Calculated properties

K2Rb2I [P-3m1] by r2SCAN+rVV10 -> elastic bulk modulus 4 GPa, shear modulus μ 1 GPa, Young's modulus of elasticity 4 GPa
CeBa2Rb2O5 [C2] by DFT (r2SCAN) -> elastic bulk modulus 49 GPa, shear modulus μ 24 GPa, Young's modulus of elasticity 62 GPa